[r2SCAN+rVV10] unsupported (100) nanosheet comprising 6 cationic layers of t-Hf₀.₅Zr₀.₅O₂ (P42/nmc), indexed with a = 3.6 Å, b = 3.6 Å, c = 5.2 Å, alternating Hf/Zr layers, no adsorbates (remark: not checked against measurements; the film left that phase as it relaxed, and what it became depends on the search): interlayer separation Δz between cation planes 1 and 2 (plane 1 at the surface, two-face average) = 1.151 Å, interlayer separation Δz between cation planes 2 and 3 (plane 1 at the surface, two-face average) = 2.506 Å, interlayer separation Δz between cation planes 3 and 4 (plane 1 at the surface, two-face average) = 1.262 Å
[r2SCAN+rVV10] unsupported 5-cation-layer ZrO₂ (1̄11) slab cleaved from the monoclinic P21/c phase, surface excess of 1 O per 44 Å² on each side, as peroxo species (remark: not checked against measurements): interlayer separation Δz between cation planes 1 and 2 (plane 1 at the surface, two-face average) = 3.188 Å, interlayer separation Δz between cation planes 2 and 3 (plane 1 at the surface, two-face average) = 3.168 Å
[r2SCAN+rVV10] a free-standing (110) film of 12 cation layers cut from monoclinic (P21/c) HfO2, bare (remark: not checked against measurements): interlayer separation Δz between cation planes 1 and 2 (plane 1 at the surface, two-face average) = 1.260 Å, interlayer separation Δz between cation planes 2 and 3 (plane 1 at the surface, two-face average) = 2.249 Å, interlayer separation Δz between cation planes 3 and 4 (plane 1 at the surface, two-face average) = 1.441 Å, interlayer separation Δz between cation planes 4 and 5 (plane 1 at the surface, two-face average) = 2.134 Å, interlayer separation Δz between cation planes 5 and 6 (plane 1 at the surface, two-face average) = 1.489 Å, interlayer separation Δz between cation planes 6 and 7 (plane 1 at the surface, two-face average) = 2.115 Å
[r2SCAN+rVV10] free-standing rutile (P42/mnm) TiO₂(110) slab with 4 cation layers, 2×1 supercell, 2 HCl adsorbed on each surface per 38 Å² cell (remark: not checked against measurements): interlayer separation Δz between cation planes 1 and 2 (plane 1 at the surface, two-face average) = 3.236 Å, interlayer separation Δz between cation planes 2 and 3 (plane 1 at the surface, two-face average) = 3.273 Å